Simulation summary

| compound | case | functional | remark | change in adsorption energy relative to the clean surface (positive = weaker binding) [eV] |
|---|---|---|---|---|
| MoO$_{2}$I adsorbed on O-precovered Mo(110) with 10.7 O atoms per nm² | 1.12 nm² cell | rev-vdW-DF2 | this method missed its lab check on clean surfaces; the layer rearranges into a higher form than its reference, and a lower one may exist; a bond is so stretched that an adsorbate may be little more than its pieces; an adsorbed state may be short-lived; the layer has a lower arrangement that the search missed | 2.09 |
| AlH3(N(CH3)3) adsorbed on Ru(0001) precovered with 13.8 Al per nm² | 1.02 nm² cell | optB88-vdW//rev-vdW-DF2 | the same calculation in rev-vdW-DF2 missed its lab check on clean surfaces; an adsorbed state may be short-lived; it may split as it lands | 3.07 |
| H adatom on acetylacetonate-covered Rh(111) (2.5 ligands nm⁻²) | 1.57 nm² cell, acac: acetylacetonate | RPBE//rev-vdW-DF2 | the same calculation in rev-vdW-DF2 missed its lab check on clean surfaces; the clean surface's cell may differ in width | 0.05 |
| PF$_{3}$(ads) on CO-precovered Ir(111) with a CO areal density of 5.6 × 10^14 cm⁻² | 1.61 nm² cell | rev-vdW-DF2 | this method missed its lab check on clean surfaces; the clean surface's cell may differ in width | 0.13 |